DFT results

Q: What does GGA-PBEsol give for YPdAs2 (C2/m, #12) (remark: doubtful: it relaxed to a cell whose proportions differ from the given one's by over 8%)?
A: The D(E) averaged from about 0.4 eV below to about 0.4 eV above E_F is 0.633 states/eV per atom.

Q: What does WC give for Hf replacing Sc (HfSc) in ScAgZn2 (Fm-3m, #225) (1/8 substitution)?
A: The D(E) averaged from about 0.4 eV below to about 0.4 eV above E_F is 0.370 states/eV per atom.

Q: What does r²SCAN give for SrZn2GaPb (Fmm2, #42)?
A: The D(E) averaged from about 0.4 eV below to about 0.4 eV above E_F is 0.250 states/eV per atom.

Q: What does r²SCAN give for a neutral Al-site vacancy (VAl) in Y2PtAl (P4/mmm, #123) (32-site supercell)?
A: The D(E) averaged from about 0.4 eV below to about 0.4 eV above E_F is 0.481 states/eV per atom.

Task: estimate the r²SCAN result for Re substituting for Ni in L12 Ni3Fe (Pm-3m) (1 in 24).
Answer: D(E) averaged from about 0.4 eV below to about 0.4 eV above E_F 0.674 states/eV per atom, near-E_F spin polarization -46.38 % and max. atomic spin moment m_s 3.196 μ_B

Q: What does r²SCAN give for Fe4As4Sb3P (Cm, #8)?
A: The D(E) averaged from about 0.4 eV below to about 0.4 eV above E_F is 0.337 states/eV per atom and the mixing enthalpy with respect to P2/m FeAsP and P2/m FeAsSb is -2.217 meV per atom.

Q: What does GGA-PBEsol give for Sb replacing Nb (SbNb) (next to 3 C and 3 N) in Nb2MoCN2 (P3m1, #156) (1/8 substitution)?
A: The D(E) averaged from about 0.4 eV below to about 0.4 eV above E_F is 0.138 states/eV per atom.

Task: estimate the HISS result for a neutral Ge antisite on the C site (GeC) in Lu5Ge3C (P63/mcm, #193) (36-site supercell).
Answer: D(E) averaged from about 0.4 eV below to about 0.4 eV above E_F 0.290 states/eV per atom

Task: estimate the r2SCAN+SOC result for Si replacing C (SiC) (next to 2 Ti and 4 Zr) in ZrTi2C3 (I4/mmm, #139) (1/15 substitution).
Answer: D(E) averaged from about 0.4 eV below to about 0.4 eV above E_F 0.154 states/eV per atom

Task: estimate the HSE result for neutral interstitial Ge (Ge_i) in MgLa2Ni4Ge3 (P-4m2, #115) (30-site supercell) (remark: doubtful: a label or description may not fit the structure that was computed).
Answer: D(E) averaged from about 0.4 eV below to about 0.4 eV above E_F 0.429 states/eV per atom

Task: estimate the r2SCAN+SOC result for a neutral vanadium-site vacancy (v_V) (next to 4 Ta and 4 V) in TaV2Ru (F-43m, #216) (32-site supercell).
Answer: D(E) averaged from about 0.4 eV below to about 0.4 eV above E_F 0.768 states/eV per atom

Q: What does r²SCAN give for W replacing Nb (WNb) (next to 2 Hf, 10 Nb and 2 Ti) in HfTiNb6 (Cmmm, #65) (1/24 substitution)?
A: The D(E) averaged from about 0.4 eV below to about 0.4 eV above E_F is 1.420 states/eV per atom.

Q: What does HSE12s give for As substituting for Se (site 1 of 4) in HfSeTe (P3m1) (1 in 16)?
A: The D(E) averaged from about 0.4 eV below to about 0.4 eV above E_F is 0.142 states/eV per atom.

Q: What does GGA-PBEsol give for Mg replacing Ag (MgAg) in AgGa6Sn (P4/mmm, #123) (1/4 substitution)?
A: The D(E) averaged from about 0.4 eV below to about 0.4 eV above E_F is 0.366 states/eV per atom.

Task: estimate the r²SCAN result for Pb replacing Al (PbAl) (3-fold site) in D011 NiAl3 (1/24 substitution).
Answer: D(E) averaged from about 0.4 eV below to about 0.4 eV above E_F 0.268 states/eV per atom

Task: estimate the GGA-PBEsol result for Cl replacing N (ClN) (site 2 of 3) in Ti8N4O (P-4m2, #115) (1/8 substitution).
Answer: D(E) averaged from about 0.4 eV below to about 0.4 eV above E_F 0.632 states/eV per atom

Q: What does r2SCAN+SOC give for Ge replacing Ga (GeGa) in TaNiGa (P31m, #157) (1/9 substitution)?
A: The D(E) averaged from about 0.4 eV below to about 0.4 eV above E_F is 0.557 states/eV per atom.

Q: What does OFR2 give for S replacing Br (SBr) in Cs2TaBrI5 (I4mm, #107) (1/4 substitution)?
A: The D(E) averaged from about 0.4 eV below to about 0.4 eV above E_F is 0.667 states/eV per atom.

Q: What does HSE give for Y6RuGa2 (P31m, #157) (remark: doubtful: the average over energy may be far from the value at the Fermi level itself, and can even change the other way)?
A: The D(E) averaged from about 0.4 eV below to about 0.4 eV above E_F is 0.720 states/eV per atom.

Q: What does SG4 give for Hf3Zr7Ga3Sb3 (P-62m)?
A: The D(E) averaged from about 0.4 eV below to about 0.4 eV above E_F is 0.619 states/eV per atom.

Task: estimate the LDA result for Mg replacing Zn (MgZn) in CrRu2Zn (P4/mmm, #123) (x_Mg = 25%).
Answer: D(E) averaged from about 0.4 eV below to about 0.4 eV above E_F 0.865 states/eV per atom

Task: estimate the LAK result for NbAl8 (C2/m, #12) (closely spaced dopants).
Answer: D(E) averaged from about 0.4 eV below to about 0.4 eV above E_F 0.429 states/eV per atom

Q: What does GFN1-xTB (tight binding) give for a neutral C-site vacancy (VC) (site 2 of 3) in NbSi4C5 (I-4m2, #119) (50-site supercell) (remark: doubtful: the cells may differ in a second way, such as a distortion that only some of them made, so their differences needn't come from the stated change)?
A: The D(E) averaged from about 0.4 eV below to about 0.4 eV above E_F is 0.408 states/eV per atom.

Task: estimate the HSE result for a neutral Ba interstitial in BaMoSbO6 (P312) (27-atom cell).
Answer: D(E) averaged from about 0.4 eV below to about 0.4 eV above E_F 0.185 states/eV per atom

Q: What does PBEsol+SOC give for Ru2PtNiAl4 (P4/mmm, #123)?
A: The D(E) averaged from about 0.4 eV below to about 0.4 eV above E_F is 0.336 states/eV per atom.

Q: What does GGA-PBEsol give for Cl substituting for O in Ba2DyNbO6 (Fm-3m) (8.33% Cl)?
A: The D(E) averaged from about 0.4 eV below to about 0.4 eV above E_F is 0.613 states/eV per atom, the near-E_F spin polarization is -81.82 %, the net magnetic moment of the simulation cell (spin only) is 9.035 μ_B and the max. atomic spin moment m_s is 4.630 μ_B.

Q: What does HSE give for the neutral Li interstitial (Li_i) in Ag2TcI6 (R-3, #148) (36-site supercell)?
A: The D(E) averaged from about 0.4 eV below to about 0.4 eV above E_F is 0.568 states/eV per atom.

Task: estimate the HSE12 result for W replacing Ta (WTa) (site 1 of 2) in 4Hc-TaSe2 (P63mc, #186) (1/12 substitution).
Answer: D(E) averaged from about 0.4 eV below to about 0.4 eV above E_F 0.493 states/eV per atom

Task: estimate the r2SCAN+SOC result for Hf3NbCN2 (Imm2, #44).
Answer: D(E) averaged from about 0.4 eV below to about 0.4 eV above E_F 0.424 states/eV per atom

Q: What does HSE give for the neutral O interstitial (O_i) in La3Pt2Zn4 (C2/m, #12) (27-site supercell)?
A: The D(E) averaged from about 0.4 eV below to about 0.4 eV above E_F is 0.531 states/eV per atom.

Q: What does LAK give for WC-type VN (P-6m2)?
A: The D(E) averaged from about 0.4 eV below to about 0.4 eV above E_F is 0.171 states/eV per atom.

Q: What does r²SCAN give for Ti replacing Np (TiNp) in fcc NpH2 (1/8 substitution) (remark: not the ground state; doubtful: the cells may be in different spin or electronic states, so their differences needn't come from the stated change)?
A: The D(E) averaged from about 0.4 eV below to about 0.4 eV above E_F is 0.370 states/eV per atom, the near-E_F spin polarization is 23.26 %, the net magnetic moment of the simulation cell (spin only) is 29.4 μ_B and the max. atomic spin moment m_s is 3.297 μ_B.